At the SCAN+rVV10 level, V3MoAl2C2 (space group P3m1) shows an electronic density of states near the Fermi level (within about 0.2 eV) of 0.552 states/eV per atom. According to HSE06, Y2TiPd6 (space group P6/mmm) (on the lattice of Y2TiCu6) has an electronic density of states near the Fermi level (within about 0.2 eV) of 0.430 states/eV per atom, a spin polarization near EF of 3.31 % and a largest local magnetic moment (spin contribution) of 0.724 μ_B. According to r²SCAN+rVV10, CaNiSi2 (space group P63/mmc) (+1% uniaxial strain along [0001]) has an electronic density of states near the Fermi level (within about 0.2 eV) of 0.294 states/eV per atom, an E_strain of 0.557 meV per atom and an axial stress under uniaxial loading (tensile positive) of 1.045 GPa. At the HSE06 level, Ir3Rh3Al2 (space group Pmmm) shows an electronic density of states near the Fermi level (within about 0.2 eV) of 0.598 states/eV per atom. According to r2SCAN, Ca4Au3Sb (space group I4/mmm) has an electronic density of states near the Fermi level (within about 0.2 eV) of 0.429 states/eV per atom, a VRH shear modulus G of 26.08 GPa, a Hill Young's modulus EH of 67.06 GPa, an elastic modulus C11 of 84.46 GPa, an elastic modulus C12 of 38.66 GPa and an elastic modulus C13 of 33.84 GPa. At the r2SCAN level, Ag2Te2Se (space group C2/m) (-4.5% biaxial strain in the (001) plane, other dimensions held) shows an electronic density of states near the Fermi level (within about 0.2 eV) of 0.442 states/eV per atom and a ⟨σ∥⟩ (tension positive) of -6.243 GPa. According to r2SCAN, MgCuNiIn (space group F-43m) has an electronic density of states near the Fermi level (within about 0.2 eV) of 0.361 states/eV per atom, an average Fermi velocity of 9.027 10⁵ m/s, a VRH shear modulus G of 45.78 GPa, a Hill Young's modulus EH of 120.3 GPa, an elastic modulus C11 of 134.1 GPa and an elastic modulus C12 of 94.74 GPa. At the rMS-RPBEl level, Ga4AlN2As3 (space group R3m) (at 10 GPa) shows an electronic density of states near the Fermi level (within about 0.2 eV) of 0.063 states/eV per atom. At the rMS-RPBEl level, YAu4In (space group Cmmm) (on the lattice of YZn4In) shows an electronic density of states near the Fermi level (within about 0.2 eV) of 0.469 states/eV per atom. According to PBEsol, SrMnAlIn2 (space group P4/mmm) (remark: not the ground state; doubtful) has an electronic density of states near the Fermi level (within about 0.2 eV) of 0.349 states/eV per atom, a VRH shear modulus G of 28.85 GPa, a Hill Young's modulus EH of 75.71 GPa, an elastic modulus C11 of 197.9 GPa, an elastic modulus C12 of 4.53 GPa and an elastic modulus C13 of 8.87 GPa. At the HSE12s level, Nb3Mo5 (space group P4/mmm) shows an electronic density of states near the Fermi level (within about 0.2 eV) of 0.396 states/eV per atom. According to LDA, HfZr4MoSi4 (space group P4/m) has an electronic density of states near the Fermi level (within about 0.2 eV) of 0.496 states/eV per atom.